DFT results

Q: What does r²SCAN-D4//PBE0-D3(BJ) give for the gas-phase reaction Co(MeCp)(C2H4)2 → Co(C2H4)2 + MeCp (remark: not checked against measurements)?
A: The bond dissociation energy at 298 K (as an enthalpy) is 287.3 kJ mol⁻¹.

Q: What does transition-state theory on optB88-vdW//r²SCAN+rVV10 (no better than guessing on published processes) give for the initial uptake of MoCl5 after the inhibitor diethyl disulfide (100 Pa; a layer with a one-molecule gap in each cell wherever it stays) on bare molybdenum(110) versus amorphous SiO2, OH coverage 4.1 nm⁻² (precursor at 10 Pa) (remark: r2SCAN+rVV10 missed its lab check on sticking probabilities; first steps on ideal surfaces, not a film's selectivity; one patch of a glass that a learned potential made; the slab has a lower form; this approach missed its lab check on selectivity; uptake on Mo(110) is rough; uptake on SiO2 may be too low)?
A: The log10 of the ratio of the uptake rate on Mo(110) to that on SiO2 at 250 °C is 0.0, the log10 of the ratio of the uptake rate on Mo(110) to that on SiO2 at 400 °C is 0.4 and the log10 of the ratio of the uptake rate on Mo(110) to that on SiO2 at 550 °C is 1.0.

Task: estimate the B3LYP-D4/C-PCM result for the third transition state in the aqueous oxidation of the In-As bond of In(OH)2(H2O)-AsH2 (a cluster model of InAs) by H2O2 (3 further explicit waters, etchant at 1 mol/L, multistep oxidation; at this point: In-As breaks).
Answer: In–As distance to the leaving group 3.592 Å and abs(ν_imag) 42 1/cm

Task: estimate the RPBE ΔSCF on r²SCAN+rVV10 geometries result for a C atom (bonded to 2 C and O) of intact adsorbed hexafluoroacetylacetone (enol) on (111) face of TiN with a full O adlayer, one-third H-capped, occupying the positions of the missing next N layer (coverage 1.08 per nm²) (remark: its lab check passed, but had no case like this; an idealized termination; a bond of the surface opens).
Answer: carbon 1s electron binding energy below the Fermi level after calibration against a single experimental peak 285.95 eV

Task: estimate the optB88-vdW//PBE0-D3(BJ) result for the gas-phase reaction Hhfac → CF3CCC(CF3)O + H2O (Hhfac: hexafluoroacetylacetone (enol), hfac: hexafluoroacetylacetonate) (remark: not checked against measurements).
Answer: enthalpy change for the reaction at 298 K 214.8 kJ mol⁻¹

Task: estimate the RPBE//r²SCAN+rVV10 result for the reaction O-H* + SiH3(NiPr2) → O-SiH3* + HNiPr2 (first ligand exchange) on OH/H-terminated Ge(100)-(2×1), one of each per dimer, with all OH groups on the same side of the dimer row (1.28 nm² cell) (remark: not checked against measurements; includes a rearrangement after desorption; the by-product is still bonded).
Answer: ΔE_des of the gaseous product -1.21 eV

Task: estimate the RPBE//rev-vdW-DF2 result for the reaction cyclo[C(CH3)(O)CHCHCHCH]* → (MeCp)* + O* on Rh(111).
Answer: energy barrier for the surface reaction from the adsorbed initial state 0.56 eV

Task: estimate the transition-state theory on ωB97M-V//r²SCAN+rVV10 with a CCSD(T) cluster correction result for the reaction Cl* + H* → HCl(g) (recombinative desorption) with one atom from each of two neighbouring top atoms that aren't dimerised (SiH-Cl and SiH-H) on otherwise H-covered Si(001)-2×1 at ε∥ = +1.5% (2.44 nm² cell) (remark: r2SCAN+rVV10 missed its lab check on barriers; a lower path may exist).
Answer: log10(k/s⁻¹) at 400 °C -4.7, log10(k/s⁻¹) at 600 °C -0.6, log10(k/s⁻¹) at 800 °C 1.9 and log10(k/s⁻¹) at 1000 °C 3.7